Crystal; System; Method; Remark; ν_min(Si) (lowest of 3 modes, fixed host) [cm⁻¹]; Median of the three silicon vibration frequencies in the rigid-lattice approximation [cm⁻¹]; Highest of the three vibrational frequencies of Si (host atoms fixed) [cm⁻¹]
interstitial Si in the Ru(10-11) subsurface; 1.5 Si atoms/nm², lowest-energy site 2.15–4.3 Å below the surface; rev-vdW-DF2; metastable, as a structure with a displaced host atom lies over 1 eV lower; 273; 464; 476